Simulation summary

With HSE06, we obtain for Ag2GaAlO4 [Pc] a calculated minimum vertical gap between the valence and conduction bands of 2.31 eV, a calculated E_g^SOC of 2.11 eV, a mass per unit volume of 5.87 g cm⁻³ and a signed distance to the hull of all other phases (positive above) of 46 meV atom⁻¹.
With HSE06, we obtain for SrCu₂O₂ [I4₁/amd, #141] a calculated minimum vertical gap between the valence and conduction bands of 3.19 eV and a calculated E_g^SOC of 3.14 eV. As measured, it has a band gap of 3.2 eV (p-type) and a band gap of 3.3 eV (298 K).
Calculations on lithium orthothiosilicate [Cmcm, #63] with HSE06 yield a calculated minimum vertical gap between the valence and conduction bands of 4.13 eV.
Calculations on BiSc(BO₃)₂ [R3̄, #148] with HSE06 yield a calculated minimum vertical gap between the valence and conduction bands of 5.34 eV and a calculated E_g^SOC of 4.29 eV.
With HSE06, we obtain for GeIrSe [P2₁/c, #14] a calculated minimum vertical gap between the valence and conduction bands of 1.28 eV and a calculated E_g^SOC of 0.70 eV.
Calculations on Cd₂SiS₄ [I4̄, #82] with HSE06 yield a calculated minimum vertical gap between the valence and conduction bands of 3.42 eV.
With HSE06, we obtain for Ba2PbO3 [P-1] a calculated minimum vertical gap between the valence and conduction bands of 3.73 eV.
With HSE06, we obtain for ZrNF [R-3m] a calculated minimum vertical gap between the valence and conduction bands of 3.19 eV and a calculated E_g^SOC of 3.19 eV.
With HSE06, we obtain for Sr6CdHf(BO3)6 [R-3] a calculated minimum vertical gap between the valence and conduction bands of 6.09 eV and a calculated E_g^SOC of 6.01 eV.
Calculations on Zn2AlO2N [Imm2] with HSE06 yield a calculated minimum vertical gap between the valence and conduction bands of 1.96 eV, a mass per unit volume of 4.97 g cm⁻³ and a signed distance to the hull of all other phases (positive above) of 111 meV atom⁻¹.
Calculations on CuGeAsS [R3m, #160] with HSE06 yield a calculated minimum vertical gap between the valence and conduction bands of 0.45 eV.
With HSE06, we obtain for Cd₃O₂S [Cmc2₁, #36] a calculated minimum vertical gap between the valence and conduction bands of 1.46 eV, a calculated E_g^SOC of 1.46 eV, a mass per unit volume of 5.90 g cm⁻³ and a signed distance to the hull of all other phases (positive above) of 26 meV atom⁻¹.
With HSE06, we obtain for Cu₂MgGeSe₂S₂ [C2, #5] a calculated minimum vertical gap between the valence and conduction bands of 1.62 eV and a calculated E_g^SOC of 1.58 eV.
With HSE06, we obtain for GeAsSe [Pnna, #52] a calculated minimum vertical gap between the valence and conduction bands of 2.38 eV and a calculated E_g^SOC of 2.25 eV.
With HSE06, we obtain for Zn3(AsO4)2·4H2O [P-1] a calculated minimum vertical gap between the valence and conduction bands of 5.24 eV, a calculated E_g^SOC of 5.17 eV, a mass per unit volume of 3.62 g cm⁻³ and a signed distance to the hull of all other phases (positive above) of 7 meV atom⁻¹.
With HSE06, we obtain for Na₂GeOS₂ [Cmc2₁, #36] a calculated minimum vertical gap between the valence and conduction bands of 4.09 eV.